First-principles data

Crystal; Space group; Method; Average distance d_avg from Rh to the 12 nearest atoms [Å]
Ag2Co3Cu2Rh; P1; DFT (PBEsol); 2.636